formula; system; theory; remark; Bader charge of the reacting Si atom at the transition state [e]; Bader charge of the reacting N atom at the transition state [e]
α-cristobalite SiO2(101) with 4.9 single silanols per nm²; reaction O-H* + SiMe3(OMe) + NH3 → O-SiMe3* + MeOH + NH3 (first ligand exchange), 1.63 nm² cell; r2SCAN+rVV10; the saddle covers only a later part of the step; 3.07; -1.10